Computed values

r²SCAN run on RuTi3 (P4/mmm), Hf dopant on a Ti site (HfTi) (14-fold site), 1 out of 24 finished: substitution energy = 0.16 eV
r²SCAN run on O3Ru (P6_322), S dopant on an O site (SO), 1 out of 18 finished: substitution energy = 0.62 eV
vdW-DF run on In5Ga2P5As2 (Cm), Zn substituting for Ga (next to 4 P), 1 in 6 (remark: doubtful: it includes the strain energy of another functional's geometry) finished: substitution energy = 0.66 eV
MACE-MPA-0 (machine-learned potential) run on ZrGeO4 (C2/c), In substituting for Ge, 1 in 4 finished: substitution energy = 2.20 eV
rev-vdW-DF2 run on α-As2Te3, Fe dopant on an As site (FeAs) (6-fold site), 1 out of 12 (remark: doubtful) finished: substitution energy = 0.21 eV
SOGGA run on Hg3Zn5S6Se2 (P3m1), Au substituting for Hg (site 3 of 3), 1 in 9 (remark: doubtful: it includes the strain energy of another functional's geometry) finished: substitution energy = 0.66 eV
optB88-vdW run on HfPt2S10Sn2 (P3m1), Ga dopant on a Sn site (GaSn) (site 1 of 2), 1 out of 6 (remark: doubtful: it includes the strain energy of another functional's geometry) finished: substitution energy = 0.02 eV
MACE-MPA-0 (machine-learned potential) run on Ba2CuO4Zn (P4/mmm), Ga dopant on a Zn site (GaZn), 1 out of 4 (remark: doubtful) finished: substitution energy = -0.08 eV